Calculated properties

Within r2SCAN, monoclinic Cu4CoGe2S7 (C2, #5) is found to have a quadrupole coupling size (Ge) of 27.2 MHz and a highest NQR line (Ge) of 4.43 MHz.
tetragonal VCoNiZn (P4mm, #99) was studied in r2SCAN, where its quadrupole coupling size (Co) equals 3.83 MHz, its highest NQR line (Co) equals 0.820 MHz, its field gradient Vzz (Ni) equals -2.52 ×10²¹ V/m², its field gradient's asymmetry (Ni) equals 0.00, its quadrupole coupling size (Ni) equals 9.85 MHz and its highest NQR line (Ni) equals 4.93 MHz.
Within r2SCAN, orthorhombic SrPt5Ge2 (Immm, #71) is found to have a quadrupole coupling size (Ge) of 46.4 MHz and a highest NQR line (Ge) of 7.72 MHz.
HfTiNbRh (P4mm) was studied in r2SCAN, where its quadrupole coupling size (Ti) equals 0.995 MHz, its highest NQR line (Ti) equals 0.213 MHz, its field gradient Vzz (Nb) equals 7.81 ×10²¹ V/m², its field gradient's asymmetry (Nb) equals 0.00, its quadrupole coupling size (Nb) equals 60.4 MHz and its highest NQR line (Nb) equals 10.1 MHz.
Within r2SCAN, tetragonal MnCuAl2 (P4/mmm, #123) is found to have a quadrupole coupling size (Cu) of 5.24 MHz, a highest NQR line (Cu) of 2.62 MHz and a field gradient Vzz (Al) of -0.02 ×10²¹ V/m².
Sr2MgPt4Zn3 (P-4m2) was studied in r2SCAN, where its quadrupole coupling size (Mg) equals 2.18 MHz and its highest NQR line (Mg) equals 0.654 MHz.
hexagonal InGa4Bi (P6/mmm, #191) was studied in r2SCAN, where its quadrupole coupling size (Ga) equals 38.9 MHz, its highest NQR line (Ga) equals 19.4 MHz, its field gradient Vzz (Bi) equals 4.54 ×10²¹ V/m², its field gradient's asymmetry (Bi) equals 0.00, its quadrupole coupling size (Bi) equals 46.3 MHz and its highest NQR line (Bi) equals 7.72 MHz.
Within r2SCAN, monoclinic SrIr2Sb2 (C2/m, #12) is found to have a quadrupole coupling size (Sb) of 269 MHz and a highest NQR line (Sb) of 80.8 MHz.
SrScPt2In (I-4m2) was studied in r2SCAN, where its quadrupole coupling size (Sc) equals 11.4 MHz, its highest NQR line (Sc) equals 2.45 MHz, its field gradient Vzz (In) equals 4.73 ×10²¹ V/m², its field gradient's asymmetry (In) equals 0.00, its quadrupole coupling size (In) equals 88.2 MHz and its highest NQR line (In) equals 14.7 MHz.
monoclinic La2Cr2C2N (C2/m, #12) was studied in r2SCAN, where its quadrupole coupling size (N) equals 0.495 MHz and its highest NQR line (N) equals 0.459 MHz.
Within r2SCAN, orthorhombic BaPdGe3 (Cmcm, #63) is found to have a quadrupole coupling size (Pd) of 31.1 MHz and a highest NQR line (Pd) of 9.29 MHz.
Within r2SCAN, VMo2B2 (P4/mbm) is found to have a quadrupole coupling size (Mo) of 0.849 MHz, a highest NQR line (Mo) of 0.234 MHz, a field gradient Vzz (B) of 0.13 ×10²¹ V/m², a field gradient's asymmetry (B) of 0.95, a quadrupole coupling size (B) of 0.127 MHz and a highest NQR line (B) of 0.072 MHz.